r2SCAN with HSE06 band edges gives Mg on Al's site in monoclinic AlNbO4 (space group C2/m) (remark: further charges may be stable) a N_unpaired (q = 0) of 1 and a N_unpaired (q = -1) of 0.00.

r2SCAN with HSE06 band edges predicts that Cl on O's site in SnTa2O6 (space group C2/c) (site 8f at 0.07 0.08 0.59) has a ZPL position for hole capture by a center of charge 0 of 2.56 eV, a dFC (hole capture, initial charge state 0) of 0.81 eV, an average vibrational quantum for hole capture by a center of charge 0 of 74 meV, a lower limit of the Huang-Rhys parameter for hole capture at q = 0 of 10.9, a classical barrier height Eb for nonradiative h⁺ capture at q = 0 of 0.95 eV and a luminescence band maximum for radiative capture of a hole by the defect with charge 0 of 1.75 eV.

r2SCAN+rVV10 gives the (100) surface of Sc4Te5Se (space group C2/m) (ending in ScTe2 over Sc2TeSe) an E_vac − EF of 5.00 eV.

HSE06 predicts that Zn-site Li in AlZn2O2N (space group #36) (remark: further charges may be stable) has an acceptor ionization energy (0/-1) of 1.39 eV and a charge-state transition level (0/-1) under the CBM of 1.92 eV.